Calculated properties

α-cristobalite SiO2(101) with a single-silanol surface concentration of 4.9 × 10¹⁴ cm⁻², reaction Al-O-H* + SiH(NMe2)3 → Al-O-SiH(NMe2)2* + HNMe2 (next cycle's ligand exchange; following O-H* + AlMe3 → O-AlMe2* + CH4 and then O-AlMe2* + H2O → O-AlMe(OH)* + CH4 and then O-AlMe(OH)* + H2O → O-Al(OH)2* + CH4; the grafted Al is bonded to one O and one OH of the surface), lateral cell size 1.63 nm²; r²SCAN+rVV10 (remark: the starting surface has a lower form); net change over the step in the simulation cell's out-of-plane dipole (positive outwards, initial surface to final surface, any gas-phase product removed) -0.05 e Å
gas-phase dissociative electron attachment e⁻ + InBr3(SMe2) → InBr3⁻ + Me2S; CCSD(T)//ωB97X-D3(BJ) (remark: not checked against measurements); minimum energy thermochemically required for the reaction at 0 K -1.34 eV
gas-phase dissociative electron attachment e⁻ + GaMe2(NC4H8) → GaMe(NC4H8)⁻ + CH3, ligand: pyrrolidino; CCSD(T)//ωB97X-D3(BJ) (remark: not checked against measurements); minimum energy thermochemically required for the reaction at 0 K 1.97 eV
missing O atom near the interface of amorphous La2O3 with amorphous HfO2, depth 4.9 Å from interface 1 into amorphous La2O3, site bonded to 4 La, E_F at VBM(a-La2O3), relative to gas-phase O2 molecules; r2SCAN (remark: one site in one model; not checked against measurements); formation energy (q = -1) 9.60 eV; formation energy (q = -2) 13.42 eV
amorphous ternary oxide containing gallium and zinc in a mole ratio of 1 to 1, O atom (bonded to 4 Zn; 2.55 Å from the defect) at an O vacancy holding one H (charge -1; as H on metal; the missing O was bonded to 2 Ga and 2 Zn; nearest metals Ga at 1.1 Å, Ga at 1.7 Å, Zn at 2.3 Å, Zn at 2.4 Å and Zn at 3.5 Å); r2SCAN (remark: not checked against measurements; a learned potential made the glass; metals trap two of the electrons; without the cell's charged background, about 0.2 eV higher per unit of positive charge; with the core hole its sign may differ); initial-state ΔBE(O 1s) vs. the O mean in the defect-free film -0.30 eV; initial-state O 1s core-level shift (CLS) from the same atom's binding energy in the pristine structure -0.05 eV
vacancy-compensated Ga-doped Pca2₁ Hf0.75Zr0.25O2, Ga on 12.5% of cation sites and vacancies on 3.12% of O sites, 0 GPa, Hf21Zr7Ga4O62 quasirandom supercell, single configuration; LDA (remark: not checked against measurements); mean electronic dielectric constant 5.08
(10-10) surface of GaN, capped with one OH per top-layer Ga and one H per top-layer N, in which 2.0 OH per nm² have been replaced by Cl, A = 0.99 nm² per surface cell; HSE06//r²SCAN+rVV10; E_VBM − E_vac for the upper half of the slab -7.62 eV; E_LUMO − E_vac for the upper half of the slab -3.77 eV
ZrC (Fm-3m), Pt in an interstitial position (Pt_{i}); optB86b-vdW on r²SCAN geometries (remark: not checked against measurements; it pushes an atom of C off its site); E_sol(Pt) vs. bulk Pt 5.93 eV
Si-N bond-breaking reaction in wet etching of silicon nitride (modeled as a Si(NHSiH3)(NH2)2-NHSiH3 cluster) by aqueous HF2⁻ with NH4⁺, 3 additional explicit water molecules, 1 M preassociated etchant, associative pathway; r²SCAN-D4/SMD//B3LYP-D4 (remark: this method missed its lab check; probably overstates the barrier, as another protonated group would leave first; ωB97M-V's Si-N barriers are far below those from measured etch rates); largest free energy barrier at 25 °C measured from the reactants or any preceding minimum 47.3 kJ mol⁻¹; log₁₀(k_TST/s⁻¹) per bond (25 °C, [preassociated etchant] = 1 M) 4.5
zinc-blende InP (F-43m), O on P's site next to Si on In's site, charge +1, spin 1/2, about Cs symmetry, nucleus: In with 4 P at 2.55 to 2.57 Å, 4.16 Å from the atom with the most spin, mean of 2 alike; HSE06 (remark: this charge is never the stable one); spin density integrated over the atom's Voronoi cell 0.013 electrons; site-projected net spin of s character (PAW sphere) 0.004 electrons; p-projected spin magnetization within the atom's PAW sphere 0.008 electrons; atomic d spin population ρ_d (PAW sphere) 0.002 electrons
bare θ-TaN(0001), ending in Ta, surface Ta atom (bonded to H and 3 N; level with the adsorbate-free surface's top heavy atom; one of 2 alike) beside reacted EtSH (split into C2H5 (on Ta), S (on Ta) and H (on Ta)), adsorption density 1.12 nm⁻²; r²SCAN+rVV10 (remark: the surface is metastable, as it has a lower form; other products may be lower); internuclear distance of the tantalum-hydrogen bond 1.98 Å; length of the shortest tantalum–nitrogen bond 2.21 Å; longest Ta–N bond 2.25 Å
single O atom inserted into amorphous Ni50Zr50, single cell, highest saddle of the easiest percolating path, neighbours Ni 1.92, Zr 2.05, Zr 2.09, Zr 2.45 Å, no ZPE; RPBE on rescaled r²SCAN geometries (remark: not checked against measurements; for H in metallic glasses such barriers are mostly above the measured ones; a learned potential made the glass); per-atom permeation barrier with respect to gaseous triplet O2 -2.96 eV; energy barrier to diffusion E_diff 1.50 eV